{"formula": "*RuF₃ → *RuF₂ + *F over Ru(0001)", "xc": "harmonic transition-state theory on r2SCAN+rVV10//rev-vdW-DF2", "remark": "the same calculation in rev-vdW-DF2 missed its lab check on barriers", "base-10 logarithm of the forward reaction rate constant in s⁻¹ at 200 °C": 8.4, "base-10 logarithm of the forward reaction rate constant in s⁻¹ at 300 °C": 9.3, "base-10 logarithm of the forward reaction rate constant in s⁻¹ at 400 °C": 9.9, "log10 of the reverse rate constant in s⁻¹ at 300 °C, per site at unit coverages": 8.6}
{"formula": "the reaction CH3CH(CH3)OH* → CH3CH(CH3)O* + H* on Ir(111) precovered with 11.6 F per nm²", "case": "1.03 nm² cell", "xc": "harmonic transition-state theory on RPBE//rev-vdW-DF2", "remark": "may be too fast, as any rise to the separated fragments isn't counted", "base-10 logarithm of the forward reaction rate constant in s⁻¹ at 200 °C": -1.2, "base-10 logarithm of the forward reaction rate constant in s⁻¹ at 300 °C": 1.2, "base-10 logarithm of the forward reaction rate constant in s⁻¹ at 400 °C": 3.0}